Simulation summary

rhombohedral Ba2MgAu6Al [R-3m, no. 166], (10-10) slab, slab thickness = 7.9 Å / hybrid DFT (HSE06) / theoretical band gap 0.0 eV
Hg2ZnTe3 [I-4m2], (100) surface, 9.0 Å film / hybrid DFT (HSE06) / theoretical band gap 1.5 eV
tetragonal Mg2Sc2Ir4B [I4/mmm, no. 139] / DFT (PBEsol) / theoretical band gap 0.0 eV
rhombohedral Ti2Se3 [R-3c, no. 167], (10-11) slab, slab thickness = 5.2 Å / hybrid DFT (HSE06) / theoretical band gap 0.7 eV
Sc2ZnAl3 [R-3m] / LAK / theoretical band gap 0.0 eV
triclinic Zn2As2O7 (zinc pyroarsenate) [P-1, no. 2] / DFT (r2SCAN) / theoretical band gap 2.7 eV
Sc2BiSbO8 [Cmmm] / DFT (PBEsol) / theoretical band gap 0.5 eV
tetragonal ordered PdIn0.5Al0.5 [P4/mmm, no. 123], (1 1 0) slab, slab thickness = 8.6 Å / DFT (PBEsol) / theoretical band gap 0.0 eV
tetragonal ScRhAu2 [I4/mmm, no. 139], (1 0 0) slab, slab thickness = 5.8 Å / DFT-LDA / theoretical band gap 0.0 eV
monoclinic HfTaTi2Se8 [C2/m, no. 12], two-dimensional (2D) nanosheet, 1L / rev-vdW-DF2 / theoretical band gap 0.0 eV
rhombohedral ordered Zn0.75Cd0.25O2 [R-3, no. 148] / hybrid DFT (HSE06) / theoretical band gap 4.1 eV
Mg3La4Co2 [P2/m], (110) surface, 13.2 Å film / HSE03 / theoretical band gap 0.0 eV
HfCuZn [P-62m] / HSE12 / theoretical band gap 0.0 eV
orthorhombic Nb4Ni [Fmmm, no. 69], (0 1 0) slab, slab thickness = 8.6 Å / DFT (PBEsol) / theoretical band gap 0.0 eV
monoclinic AlGa2Si3P3 [Cm, no. 8] / DFT-LDA / theoretical band gap 1.0 eV
monoclinic SrLaAgSe3 [P21/m, no. 11], (0 0 1) slab, slab thickness = 9.7 Å / hybrid DFT (HSE06) / theoretical band gap 2.1 eV